sulfur at the Σ13 (31-40)[0001] symmetric tilt boundary of hexagonal close-packed Ru, most stable site, one solute atom per 0.83 nm²; DFT-r2SCAN; closest S-Ru separation at the solute atom: 2.35 Å; q_Bader of the S solute: -0.65 e; Voronoi atomic volume of segregated S: 13.1 Å³